Computed values

* cuprite (Cu₂O): hybrid DFT (HSE06) calculated smallest direct gap 2.030 eV; vs experimental value: band gap = 2.1 eV (cuprite)
* Pb4CdTe5 (space group Immm): GFN1-xTB (tight binding) volume 30.0 Å³ per atom
* AcKSe₂ (space group R3̄m), -1% biaxial strain parallel to (0001): DFT (PBEsol) energy relative to the unstrained cell 1.478 meV/atom, mean in-plane stress, positive in tension -0.713 GPa
* Al₂CuLiTe₄ (space group I4̄): DFT-LDA volume 27.0 Å³ per atom
* OP₂TiZr (space group C2/m): DFT (r2SCAN) density of states within about 0.2 eV of the Fermi level 0.173 states/eV per atom
* BrGaS (space group Pmn2₁): r2SCAN+D4 volume 25.4 Å³ per atom
* La₅Te (space group P4/mmm): hybrid DFT (HSE06) (remark: doubtful: it includes the strain energy of another functional's geometry) formation energy -0.51 eV per atom
* Co₂W (space group Immm): AM05 density of states within about 0.2 eV of the Fermi level 1.321 states/eV per atom, mean Fermi velocity 2.529 10⁵ m/s, spin polarisation near the Fermi level -27.59 %, largest spin moment on one atom 0.416 μB